Formula & Symmetry & System & Theory & Remark & Result \\
\hline
thermal ALD of Ru on Ru(0001) from Ru(CH2CHCHCH2)(PhEt), then O2 & - & doses: 10 Pa for 2 s then 100 Pa for 10 s, with 5 s purges, PhEt: ethylbenzene & a mean-field microkinetic model on rev-vdW-DF2 (worse than guessing on published processes) & this model missed its lab check; the precursor already loosens a ligand as it lands; the model has no sink for the precursor's carbon, so any that stays limits growth; no sign that the precursor is stable; rests on which adsorbates are assumed to crowd each other; the precursor may go on decomposing, so the real window may end far lower; the film may be impure & ALD window upper limit (scan range 50–400 °C) 400 °C \\
amorphous In-Zn mixed oxide with a molar In-to-Zn ratio of 1:2 & - & O atom (bonded to 1 In and 3 Zn at 1.93 to 2.27 Å), quenched sample no. 2, free of defects & LAK on r2SCAN geometries & such values missed their lab check; a learned potential made the glass & ¹⁷O quadrupole coupling C_Q (eQV_zz/h) 2.11 MHz \\
an N dangling bond (backed by three Ga) near the interface of SiO2 on the polar faces of GaN & - & 0.8 Å into the GaN from interface 2, the N face, (000-1), of GaN against SiO2, total charge 0, reaction: N• + H2 → N-H + H & RPBE & one path at one site in one model; no saddle lies above both ends; not checked against measurements & reverse barrier 0.55 eV \\
non-crystalline InGaZnO4 formed by cooling at 3 kelvin per picosecond & - & O atom (of a hydroxyl; neighbours Ga at 1.92 Å (which has 5 O), In at 2.18 Å (5 O); H at 0.971 Å; 0.97 Å from the defect) at interstitial H (charge -1; as a hydroxyl; nearest metals Ga at 2.4 Å, In at 2.7 Å, Ga at 2.7 Å, In at 2.9 Å and Ga at 3.2 Å) & HSE06 on r2SCAN geometries & such values missed their lab check; a learned potential made the glass; it may ionize in a larger cell; metals trap two of the electrons, and in HSE06 such forms are almost never as stable as charge +1; the sign means little, as η is near 1 & ¹⁷O quadrupole coupling C_Q (eQV_zz/h) 7.03 MHz; EFG asymmetry parameter η 0.80 \\
hydroxylated alpha-Al2O3 (0001) carrying 15.3 × 10¹⁴ bridging OH/cm² & - & band of the antisymmetric Mo-O stretch of O bonded to two Al and Mo (mixed with the bend of OH bonded to two Al; skeletal bend at Al bonded to six O; one mode per cell) at the reacting site after the step O-H* + O-MoF5* → (O)2MoF4* + HF (earlier: MoF6 binds at O-H and loses F as HF), cell area 1.4 nm² & r2SCAN+rVV10 & the product may have lower forms & average interatomic distance in the bonds that stretch 1.849 angstrom; interatomic force constant along the bond axis, from the Cartesian Hessian 18.1 eV/Å² \\
amorphous phase of In-Ga-Zn-O with 4:2:3 cation stoichiometry & - & O atom (bonded to 2 In and 2 Zn; 3.31 Å from the defect) at interstitial H (charge -1; as a hydroxyl; nearest metals Zn at 2.4 Å, In at 2.6 Å, In at 2.6 Å, In at 3.0 Å and In at 3.0 Å) & r²SCAN & not checked against measurements; a learned potential made the glass; it may ionize in a larger cell; metals trap two of the electrons, and in HSE06 such forms are almost never as stable as charge +1; includes a lasting rearrangement of the glass; without the cell's charged background, about 0.2 eV higher per unit of positive charge; with the core hole its sign may differ & initial-state contribution to the O 1s binding energy shift from the average over O atoms in the defect-free film -0.32 eV; initial-state oxygen 1s core-electron binding energy minus that of the same atom without the defect -0.27 eV \\
gaseous MoO2(NH2) & - & name: amidodioxomolybdenum & PBE0-D3(BJ)//ωB97X-D3(BJ) & not checked against measurements & vertical ionization energy 8.87 eV; adiabatic IE 8.53 eV; vertical electron affinity (VEA) 1.32 eV; EA_adiab 1.48 eV; vertical photodetachment energy of the anion 1.55 eV \\
gaseous Rh(CO)3(NO) & - & - & PBE0-D3(BJ) & - & Rh-L bond length (L bound through C) 1.951 angstrom; Rh-L bond length (L bound through N) 1.781 angstrom; q_IAO of the central Rh 0.65 e; QTAIM charge on the central Rh 0.57 e \\
Sn-substitutional Se in freestanding ML 1T-SnSe2 & - & - & rev-vdW-DF2 & not checked against measurements & neutral defect formation energy (solid selenium and α-tin references) 1.47 eV; formation energy at q = 0 under tin-rich conditions 1.88 eV; formation energy at q = 0 under selenium-rich conditions 0.66 eV \\
Zn-O bond-breaking reaction between H2SO4 and Zn(OH)(H2O)2-OZn(OH)(H2O)2 in water (model cluster for oxides of In, Ga, Zn or Sn, including IGZO and ITO) & - & reactants plus 3 explicit H2O, preformed etchant complex conc. 1 M, incoming group attaches to the metal first & LC-ωPBE-D3(BJ)/SMD//B3LYP-D4 & this method missed its lab check; includes the metal's uptake of water; the metal may hold too few waters; forms with a further bridge, which can be much lower, were left out & G(reactant complex) − G(separated reactants) at 25 °C -111.1 kJ mol⁻¹; Gibbs energy of activation Δ‡G for TS1 measured from the isolated reactants (formation of the Zn-O bond, 25 °C) -101.6 kJ mol⁻¹; ΔG(INT) relative to isolated reactants (bond unbroken, new metal-bound group other than H₂O, T = 25 °C) -114.7 kJ mol⁻¹; ΔG‡ of the second TS (Zn–O scission with H transfer, 25 °C) measured from the separated reactants -79.5 kJ mol⁻¹; free energy of the product complex with respect to the isolated reactants at 25 °C -97.2 kJ mol⁻¹ \\
Al3Zr & Pm-3m, No. 221 & carbon at an interstitial site & RPBE + defect scattering theory & not checked against measurements & residual resistivity per atomic percent in the dilute limit 10.0 μΩ cm per at.% \\
amorphous Si3N4 with surface densities of 4.3 NH2 and 4.3 NH per nm² & - & reaction [CHO2]* + Ru(EtCp)2 → EtCp* + [CHO2]Ru(EtCp) (Ru(EtCp)2 = bis(ethylcyclopentadienyl)ruthenium) at a full inhibitor layer of HCOOH (bound by HCOOH + NH2* → CHO2* + NH3; 4.3 per nm²), 1.16 nm² supercell & ωB97M-V//r2SCAN+rVV10 & not checked against measurements; its edge-sharing tetrahedra may be unusually reactive; one patch of a glass that a learned potential made; the slab has a lower form & ΔEr for forming the adsorbed products from the non-interacting reactants 2.41 eV; reaction energy including product desorption, relative to the separated reactants 3.28 eV \\